First-principles data

Calculations on tetragonal manganese iron silicide (Mn<sub>2</sub>FeSi) [I4/mmm, tetragonal] with DFT (PBEsol) (remark: doubtful; without LO-TO splitting) yield a highest Γ-point phonon frequency of 376 cm⁻¹.

With PET-OMat-S (machine-learned potential), we obtain for trigonal Co-Cu-Al compound Co<sub>3</sub>CuAl<sub>2</sub> [P3m1, trigonal] (pressurized to 4.5 GPa) a volume of 11.7 Å³ per atom.

Calculations on hexagonal scandium indium sulfide (ScInS<sub>2</sub>) [P6<sub>3</sub>/mmc, hexagonal] with r2SCAN meta-GGA yield a CBM effective mass of 0.41 mₑ.

With DFT (PBEsol), we obtain for double perovskite TaLa<sub>2</sub>NaO<sub>6</sub> ((001) in-plane biaxial strain of -1.5%) a strain energy per atom of 4.327 meV per atom and an average in-plane normal stress (+ tensile, − compressive) of -3.184 GPa.